thallium magnesium scandium chloride TlMgScCl6 (space group P312) by PBEsol → elastic modulus C13 14.70 GPa, elastic modulus C33 19.46 GPa, elastic modulus C44 8.62 GPa, isotropic Poisson ratio (VRH) 0.318, polycrystalline longitudinal sound velocity 3.155 km/s, S-wave velocity of the polycrystalline material 1.629 km/s